Simulation summary

* amorphous InGaZnO<sub>4</sub>, O atom (bonded to 1 In, 1 Ga and 1 Zn; to 1 In, 1 Ga and 2 Zn without the defect; 1.92 Å from the defect) at interstitial H (charge -1; as a hydroxyl; nearest metals Ga at 2.4 Å, In at 2.5 Å, In at 2.7 Å, In at 2.9 Å and In at 3.1 Å): LAK on r²SCAN geometries (remark: such values missed their lab check; a learned potential made the glass; metals trap two of the electrons, and in HSE06 such forms are almost never as stable as charge +1; includes a lasting rearrangement of the glass) ¹⁷O C_Q 4.15 MHz